Al₂O₃ (amorphous, 7.2 surface OH per nm²), O atom (bonded to C and Hf; O-C 1.42 Å, O-Hf 1.94 Å) of intact adsorbed Hf(OtBu)4, 0.45 nm⁻² coverage | HSE06 ΔSCF on r2SCAN+rVV10 geometries (remark: its lab check passed, but had no case like this; one small patch, and a learned potential made the glass; the surface is metastable, as it has a lower form; partly dissociated, with a bond stretched by over 18%; a bond of the surface opens) | O 1s core-level binding energy (CLBE, from the surface's pre-adsorption vacuum level, aligned to one measured peak): 535.94 eV | E_B(O 1s) − E_B(substrate O 1s): -0.05 eV
Si₀.₅Ge₀.₅(100) passivated with OH on the Si end and H on the Ge end of every dimer, switching sides from one dimer to the next in the row, surface O atom (bonded to Si, and to Si of the adsorbate; level with the adsorbate-free surface's top heavy atom) beside the adsorbed product of the step O-H* + Si2Cl6 → O-Si(SiCl3)Cl2* + HCl (SiCl3 = trichlorosilyl), 0.82 nm⁻² coverage | HSE06 ΔSCF on r2SCAN+rVV10 geometries (remark: its lab check passed, but had no case like this; one random arrangement of the alloy; the product may have lower forms) | O 1s core-level binding energy (CLBE, from the surface's pre-adsorption vacuum level, aligned to one measured peak): 536.42 eV